{"compound": "PdTe4Y5", "system": "(110) slab, with a thickness of about 13 Å, orientation given in the ordered crystal's own axes", "method": "SG4", "mean density of states in a window of roughly ±0.2 eV centred on E_F [states/eV per atom]": 0.759}
{"compound": "InNiSb", "space_group": "F-43m, no. 216", "system": "(110) surface plane, film 8.7 angstroms in thickness", "method": "DFT-PBEsol", "mean density of states in a window of roughly ±0.2 eV centred on E_F [states/eV per atom]": 0.356}